Calculated properties

Task: estimate the DD-PBE0 on HSE06 geometries result for Ag on Zn's site next to a vacancy of Zn in wurtzite ZnO (space group P63mc) (charge 0, spin 1/2, about Cs symmetry, nucleus: Zn with 4 O at 1.96 to 1.98 Å, 4.39 Å from the atom with the most spin, mean of 2 alike) (remark: the isotropic part lacks core polarization).
Answer: a_iso(⁶⁷Zn) -1.51 MHz and ⁶⁷Zn dipolar hyperfine coupling T (A∥ = a_iso + 2T) 0.19 MHz

Q: What does HSE06 give for the Zn-F pair (Zn_Sn–F_O) in rutile SnO2 (charge 0, spin 1/2, about Cs symmetry, nucleus: Zn with 4 O at 1.97 to 2.08 Å, part of the defect, 2.3 Å from the atom with the most spin) (remark: the isotropic part lacks core polarization)?
A: The a_iso(⁶⁷Zn) is -4.62 MHz and the ⁶⁷Zn dipolar hyperfine coupling T (A∥ = a_iso + 2T) is 0.19 MHz.

Q: What does r2SCAN on HSE06 geometries give for the Zn-Li pair (Zn_Ga–Li_Ga) in wurtzite GaN (space group P6_3mc) (charge -1, spin 1, about Cs symmetry, nucleus: Zn with 4 N at 2.00 to 2.03 Å, part of the defect, 3.29 Å from the atom with the most spin) (remark: the isotropic part lacks core polarization)?
A: The a_iso(⁶⁷Zn) is -13.8 MHz and the ⁶⁷Zn dipolar hyperfine coupling T (A∥ = a_iso + 2T) is -2.22 MHz.

Q: What does DD-PBE0 on HSE06 geometries give for interstitial N in InGaZnO4 (space group P2/m) (Ga and Zn ordered in rows, charge 0, spin 1/2, about Cs symmetry, nucleus: Zn with 4 O at 1.96 to 1.99 Å, 3.22 Å from the atom with the most spin, mean of 2 alike) (remark: the isotropic part lacks core polarization)?
A: The a_iso(⁶⁷Zn) is -0.49 MHz and the ⁶⁷Zn dipolar hyperfine coupling T (A∥ = a_iso + 2T) is 0.15 MHz.